{"formula": "KCuF2", "sg": "P4/mmm", "xc": "PBE+D3(BJ)", "formation energy [eV per atom]": -1.6}
{"formula": "AuPSn2O6", "sg": "Pmm2", "xc": "GGA-PBE", "formation energy [eV per atom]": -1.0}
{"formula": "niobium subcarbide", "sg": "#227", "xc": "GGA-PBEsol", "formation energy [eV per atom]": -0.5, "experiment": "Nb2C (hexagonal): formation enthalpy = -186.2 kJ/mol (298 K)"}
{"formula": "In2Sb2SeTe5", "sg": "#8", "xc": "RPBE+D3", "remark": "doubtful: it includes the strain energy of another functional's geometry", "formation energy [eV per atom]": -0.3}